First-principles data

r²SCAN gives Rb<sub>2</sub>TiTeO<sub>6</sub> (space group R3) (for T = 600 K) a lattice thermal conductivity (k<sub>L</sub>) of 1.7 W m⁻¹ K⁻¹, a κ<sub>L</sub> (isotopically pure) of 1.7 W m⁻¹ K⁻¹, a lattice thermal conductivity at a crystallite size of 100 nm of 1.5 W m⁻¹ K⁻¹, a lattice contribution to the thermal diffusivity of 0.71 mm²/s, a C<sub>V</sub>/V of 2.42 MJ/(m³ K) and a C<sub>v</sub>-weighted anharmonic phonon linewidth as % of frequency of 5.2. r²SCAN gives Ca<sub>2</sub>HfZrO<sub>6</sub> (space group P2<sub>1</sub>/c) (for T = 300 K) a lattice contribution to the thermal conductivity parallel to a of 4.4 W m⁻¹ K⁻¹, a b-direction phonon thermal conductivity k<sub>ph</sub> of 3.9 W m⁻¹ K⁻¹ and a lattice thermal conductivity along the c axis of 4.8 W m⁻¹ K⁻¹. r²SCAN gives BeCN<sub>2</sub> (space group I-42d) (for T = 300 K) a lattice contribution to the thermal conductivity parallel to a of 20 W m⁻¹ K⁻¹, a b-direction phonon thermal conductivity k<sub>ph</sub> of 20 W m⁻¹ K⁻¹ and a lattice thermal conductivity along the c axis of 34 W m⁻¹ K⁻¹. r2SCAN+U gives La<sub>4</sub>FeGa<sub>3</sub>O<sub>12</sub> (space group P-1) (for T = 300 K) a lattice thermal conductivity (k<sub>L</sub>) of 4.4 W m⁻¹ K⁻¹, a κ<sub>L</sub> (isotopically pure) of 4.4 W m⁻¹ K⁻¹, a lattice thermal conductivity at a crystallite size of 100 nm of 3.1 W m⁻¹ K⁻¹, a lattice contribution to the thermal diffusivity of 1.6 mm²/s, a C<sub>V</sub>/V of 2.82 MJ/(m³ K) and a C<sub>v</sub>-weighted anharmonic phonon linewidth as % of frequency of 3.1. r2SCAN+rVV10 predicts that CsK2Sb (space group Fm-3m) (at 300 K) has a lattice thermal conductivity (k<sub>L</sub>) of 0.54 W m⁻¹ K⁻¹, a κ<sub>L</sub> (isotopically pure) of 0.54 W m⁻¹ K⁻¹, a lattice thermal conductivity at a crystallite size of 100 nm of 0.45 W m⁻¹ K⁻¹, a lattice contribution to the thermal diffusivity of 0.51 mm²/s, a C<sub>V</sub>/V of 1.05 MJ/(m³ K) and a C<sub>v</sub>-weighted anharmonic phonon linewidth as % of frequency of 7.2. r2SCAN+rVV10 gives Hg<sub>3</sub>CdTe<sub>4</sub> (space group Pmn2<sub>1</sub>) (for T = 300 K) a lattice contribution to the thermal conductivity parallel to a of 0.44 W m⁻¹ K⁻¹, a b-direction phonon thermal conductivity k<sub>ph</sub> of 0.37 W m⁻¹ K⁻¹ and a lattice thermal conductivity along the c axis of 0.46 W m⁻¹ K⁻¹. r2SCAN+rVV10 predicts that Rb2PtSe2 (space group Immm) (at 600 K) has a lattice thermal conductivity (k<sub>L</sub>) of 1.3 W m⁻¹ K⁻¹, a κ<sub>L</sub> (isotopically pure) of 1.3 W m⁻¹ K⁻¹, a lattice thermal conductivity at a crystallite size of 100 nm of 1.0 W m⁻¹ K⁻¹, a lattice contribution to the thermal diffusivity of 0.91 mm²/s, a C<sub>V</sub>/V of 1.43 MJ/(m³ K) and a C<sub>v</sub>-weighted anharmonic phonon linewidth as % of frequency of 4.3. r²SCAN predicts that Ca<sub>3</sub>SiO<sub>5</sub> (C3S) (space group P6<sub>3</sub>mc) (for T = 300 K) has a lattice contribution to the thermal conductivity parallel to a of 3.5 W m⁻¹ K⁻¹, a b-direction phonon thermal conductivity k<sub>ph</sub> of 3.5 W m⁻¹ K⁻¹ and a lattice thermal conductivity along the c axis of 3.6 W m⁻¹ K⁻¹.